First-principles data

* Zn2Mg2Si4P5N3 (No. 1): r2SCAN CBM effective mass 0.30 m_0
* InGa3Te2SeS (Cm): r2SCAN+D4 CBM effective mass 0.17 m_0